1. HfSnSe in P4/nmm, No. 129: r2SCAN+rVV10 (remark: doubtful) electronic DOS in a window of about ±0.2 eV centered on the Fermi energy 0.233 states/eV per atom
2. thortveitite-type cobalt(II) pyroarsenate: TM (remark: doubtful) conduction-band effective mass 6.83 m_e
3. NbZn in P2$_1$/m, No. 11: r2SCAN meta-GGA electronic DOS in a window of about ±0.2 eV centered on the Fermi energy 0.605 states/eV per atom, orientationally averaged unscreened plasma frequency 4.010 eV, direction-averaged ρλ 13.97 10⁻¹⁶ Ω m²
4. Sc2ZrAl6 in P6/mmm: DFT (PBEsol) elastic stiffness constant C$_{33}$ 150.8 GPa, elastic stiffness constant C$_{44}$ 84.67 GPa, VRH Poisson's ratio 0.203, polycrystalline longitudinal elastic wave velocity v$_l$ 7.388 km s⁻¹, polycrystalline transverse sound velocity 4.513 km s⁻¹, Debye temperature from elastic wave velocities 567.9 K
5. Mg$_5$Ni in P4/mmm, No. 123: HSE06 hybrid DFT cell volume per atom 20 A^3/atom
6. nickel monoboride in P6$_3$/mmc, No. 194: DFT-LDA (remark: without LO-TO splitting) highest-frequency Γ mode without LO–TO splitting 1016 cm-1
7. trimanganese silicide in Pm$\bar{3}$m, No. 221, on the lattice of Mn3Ge: DFT-LDA net magnetization 1.7 μB per atom
8. GdIr$_2$Ga$_2$ in I4/mmm, No. 139, +2% uniaxial strain along [001]: PBEsol+SOC electronic DOS in a window of about ±0.2 eV centered on the Fermi energy 0.600 states/eV per atom, largest on-site spin moment 6.760 μ_B, maximum absolute local orbital moment 0.044 μ_B
9. BiSbSeTe$_2$ in P2/m, No. 10, +1.5% uniaxial strain along [010], other dimensions held: rVV10 (remark: without LO-TO splitting) highest-frequency Γ mode without LO–TO splitting 154 cm-1
10. K3P in P63/mmc: HSE06 hybrid DFT calculated band-gap energy 0.8 eV
11. Ga$_2$Al$_4$PNAs$_4$ in Cm, No. 8: DFT (PBEsol) (remark: without LO-TO splitting) highest-frequency Γ mode without LO–TO splitting 607 cm-1
12. Ge$_2$SeTe in R3m, No. 160, +3% uniaxial strain along [1-100], other dimensions held: LAK calculated band-gap energy 0.4 eV
13. HfRuRh$_2$B in P4/mmm, No. 123: MACE-MPA-0 (machine-learned potential) softest optical mode frequency at q = 0 (negative if unstable) 111.9 cm-1
14. La2C2N4ClF in Pm: DFT (PBEsol) low-frequency dielectric constant 14
15. Ca$_5$NbO$_6$ in C2/m, No. 12: DFT (PBEsol) arithmetic mean of the Voigt and Reuss shear moduli 84.40 GPa, Hill-averaged Young's modulus 209.2 GPa, VRH Poisson's ratio 0.239, polycrystalline longitudinal elastic wave velocity v$_l$ 7.629 km s⁻¹, polycrystalline transverse sound velocity 4.466 km s⁻¹, Debye temperature from elastic wave velocities 631.4 K
16. Sc$_2$AgGa in P4/mmm, No. 123: rev-vdW-DF2 (remark: doubtful) average Fermi velocity 2.693 10⁵ m/s
17. Li2GeSe3 in Imm2, +2% biaxial strain in the (001) plane: PBEsol+D3 (remark: without LO-TO splitting) highest-frequency Γ mode without LO–TO splitting 399 cm-1
18. VFeF$_6$ in R$\bar{3}$, No. 148, -1% biaxial strain in the (0001) plane: DFT (PBEsol) cell volume per atom 13 A^3/atom
19. HfSnO$_4$ in I$\bar{4}$m2, No. 119: PET-MAD-S 1.6 (machine-learned potential) Tr(κ$_L$)/3 at 300 K 19.16 W/m·K, lattice contribution to the thermal conductivity normal to the c axis at 300 K 24.73 W/m·K, lattice thermal conductivity in the c direction at 300 K 8.001 W/m·K, isotopically pure lattice thermal conductivity κ$_{pure}$ at 300 K, averaged over x, y and z 19.37 W/m·K
20. Pd$_2$AgB in R3m, No. 160: DFT (PBEsol) softest optical mode frequency at q = 0 (negative if unstable) 75.61 cm-1, phonon-limited in-plane resistivity ρ$_{ab}$ at 300 K 9.364 μΩ·cm, e-ph resistivity at 300 K (I ∥ c) 6.025 μΩ·cm, λ$_{ep}$ 0.228, electron mean free path λ (300 K) 17.07 nm
21. ZnGe in Cm, No. 8: HSE06 hybrid DFT calculated band-gap energy 0.0 eV
22. germanium(II) telluride in P3m1, No. 156: rVV10 softest optical mode frequency at q = 0 (negative if unstable) 148.2 cm-1
23. molybdenum hemicarbide in P$\bar{3}$m1, No. 164, on the lattice of Ta2C: PBEsol+DMFT maximum PM-phase persistent d-shell moment 0.063 μ_B, highest instantaneous on-site magnetic moment of the d electrons 1.769 μ_B, mass enhancement m*/m 1.117
24. SnSi3 in P-4m2: r2SCAN meta-GGA a-axis length 4.034 angstrom, c-axis length 5.758 angstrom, ρ$_{calc}$ 3.596 g/cc, mean nearest-neighbour (NN) spacing 2.440 angstrom
25. RuPtO$_4$ in Cmmm, No. 65, -2.4% biaxial strain in the (001) plane: r2SCAN+SOC cell volume per atom 10 A^3/atom
26. AgCd2Ga in R3m: r2SCAN meta-GGA enthalpy of formation 0.0 eV atom⁻¹
27. CaZn$_2$Ga$_2$N$_4$ in Cm, No. 8: r2SCAN meta-GGA conduction-band effective mass 0.19 m_e
28. KYSeTe in R3m, No. 160: DFT (PBEsol) softest optical mode frequency at q = 0 (negative if unstable) 96.94 cm-1, Tr(κ$_L$)/3 at 300 K 3.051 W/m·K, lattice contribution to the thermal conductivity normal to the c axis at 300 K 3.674 W/m·K, lattice thermal conductivity in the c direction at 300 K 1.805 W/m·K, isotopically pure lattice thermal conductivity κ$_{pure}$ at 300 K, averaged over x, y and z 3.112 W/m·K
29. SrPd in R$\bar{3}$m, No. 166: vdW-DF3-opt2 electronic DOS in a window of about ±0.2 eV centered on the Fermi energy 0.818 states/eV per atom
30. TiRhCuSi2 in I-4m2: BEEF-vdW cell volume per atom 14 A^3/atom
31. MoPdSe$_4$ in P2$_1$/c, No. 14: SevenNet-l3i5 (machine-learned potential) enthalpy of formation -0.3 eV atom⁻¹
32. Ba4SeTe3 in Pmmm, at 3 GPa: HISS+SOC calculated band-gap energy 2.1 eV